Compound  Space group  System  Theory  Remark  Formation energy from the elements [eV atom⁻¹]
ordered W0.5Mo0.5Se2  Pmmn  sheet, layer count 1  optB88-vdW  -  -0.5
BiSbSTe2  Cm  -  PET-OMAD-S (machine-learned potential)  -  -0.2
TaWN2  P3m1  -  PBE  -  -0.4
ScGaO3  R3c  -  LDA  doubtful: it includes the strain energy of another functional's geometry  -3.0
ordered Al0.5In0.5ScO3  Cm  -  MACE-MPA-0 (machine-learned potential)  -  -3.0
ordered Hf0.5Zr0.5C  P4/mmm  -  PET-OMAD-S (machine-learned potential)  -  -1.0
MoSeTe  Pmn2_1  sheet, layer count 1  r2SCAN+D3(BJ)  -  -0.4
Ba2Pd4P2SbAs  I4mm  -  PBE  -  -0.7